LaCaPTe (R3m), neutral lanthanum-on-calcium antisite (La_{Ca}), 28-atom supercell, elemental reference states by MS2 (remark: doubtful: it includes the strain energy of another functional's geometry) => formation energy E_f -0.42 eV